DFT results

PBE0-D3(BJ)//ωB97X-D3(BJ) run on gas-phase ion-pair formation e⁻ + HfF(NMe2)2 → HfF(NMe2)⁺ + NMe2⁻ + e⁻ (remark: not checked against measurements) finished: thermochemical threshold Eth(0 K) = 9.80 eV
r2SCAN meta-GGA run on 4H-SiC (space group P6₃mc) in which Ga replaces 2.78% of the Si atoms (1.3×10²¹ cm⁻³), periodic array of neutral dopants, site beside 4 C (hexagonal), at the undoped r2SCAN lattice, site symmetry 3m, no spin-orbit coupling (remark: not checked against measurements; another form is close in energy, and other methods may prefer it) finished: hole Fermi energy (Ev − EF) with the acceptors replaced by host atoms and their holes compensated by jellium = 0.196 eV
HSE06 hybrid DFT run on 4H-SiC (P63mc), O on C's site next to O on C's site, 4H polytype, charge +1, spin 1/2, on the hexagonal site of C and the hexagonal site of C, about C1 symmetry, nucleus: O with 3 Si at 1.81 to 1.87 Å, part of the defect, 3.91 Å from the atom with the most spin (remark: this charge is never the stable one) finished: smallest-magnitude principal value of the ¹⁷O hyperfine tensor = -0.03 MHz, ¹⁷O HFC principal value Aii (second largest in magnitude) = 0.22 MHz, oxygen-17 hyperfine interaction tensor eigenvalue farthest from zero = -1.72 MHz, core correction A1c to the ¹⁷O Fermi-contact hyperfine coupling = 0.48 MHz
RPBE//r²SCAN+rVV10 run on hydroxylated m-HfO2 (001) surface, bridging OH density 7.6 nm⁻², following replacement of 7.6 OH nm⁻² by Cl, 1.05 nm² cell finished: vacuum level shift relative to the unmodified surface, referenced to the electrostatic potential deep in the slab = 0.92 eV
r²SCAN on HSE06 geometries run on sapphire (Al2O3), silicon substitutional on aluminum adjacent to an oxygen monovacancy (Si_{Al}–V_{O}), charge 0, spin 1/2, about C1 symmetry, nucleus: O with 4 Al at 1.84 to 2.04 Å, 4.18 Å from the atom with the most spin (remark: this charge is never the stable one; in a test radical the isotropic part was over 25% off the all-electron value) finished: Fermi contact hyperfine coupling a_iso of ¹⁷O = -60.2 MHz, anisotropic ¹⁷O hyperfine coupling constant b (A∥ = a + 2b) = -5.79 MHz
HSE06 hybrid DFT run on molybdenite (MoS2) (No. 194), fluorine substitutional on sulfur adjacent to hydrogen at an interstitial site (F_{S}–H_{i}), 2H polytype, at the measured lattice, charge 0, Cs symmetry, local vibrational mode: the 2nd highest of 3 finished: ν_harm = 831 cm-1
harmonic transition-state theory on optB88-vdW//rev-vdW-DF2 run on dissociation of adsorbed SiH4 into adsorbed SiH3 and H on F-precovered Mo(110) (10.7 F atoms per nm²), 1.12 nm² cell (remark: the same calculation in rev-vdW-DF2 missed its lab check on clean surfaces' barriers; the layer rearranges into a higher form than its reference, and a lower one may exist; an adsorbed state may be short-lived; the layer has a lower arrangement that the search missed) finished: log10 kb (s⁻¹ per site, unit coverages) at 300 °C = 4.6
r²SCAN+rVV10 run on one Mo atom adsorbed on a freestanding 1H-MoS2 monolayer bearing one upper-surface V_S, at 2% biaxial tension, where it lands from below (remark: this method missed its lab check) finished: vertical displacement from the sheet midplane, upward positive = -2.94 angstrom